DFT results

When a (11-20)-oriented surface of AgPdPt$_2$Mg$_4$ (R-3m) (11.2 Å film) is calculated with hybrid DFT (HSE06), the workfunction is 4.08 eV.
We ran DFT (PBEsol) on a (1 0 1)-oriented surface of In$_4$Ba$_9$ (I4/m) (10.8 Å film) and found that its workfunction is 2.27 eV.
We ran r²SCAN+rVV10+SOC on the (110) surface of Ti3MoPt (Cmcm) (8.5 Å film) and found that its workfunction is 4.06 eV.
When a (0001)-oriented surface of AuCo$_2$Sc$_4$ (R-3m) (7.1 Å film) is calculated with DFT (r2SCAN), the workfunction is 2.70 eV.
We ran TASK on a (1 0 0)-oriented surface of Ir$_2$USi$_2$ (P4/nmm) (8.1 Å film) (remark: not the ground state; doubtful) and found that its workfunction is 4.16 eV.
When a (1 0 0)-oriented surface of PtRuTa$_2$ (I4/mmm) (6.1 Å film) is calculated with DFT (PBEsol), the workfunction is 4.71 eV.
When a (1 0 0)-oriented surface of SrSiAs$_2$O$_8$ (C2/m) (7.9 Å film) is calculated with DFT (r2SCAN), the workfunction is 7.52 eV.
We ran hybrid DFT (HSE06) on a (0 0 1)-oriented surface of Mo$_4$V (C2/m) (8.0 Å film) and found that its workfunction is 3.99 eV.